Calculated properties

- orthorhombic CaLa3Te4 (Cmmm): AM05 density of states within about 0.2 eV of the Fermi energy 0.577 states/eV per atom
- Cu2ZnSiSSe3 (Cc): PET-OMAD-S (machine-learned potential) bulk elastic modulus 74 GPa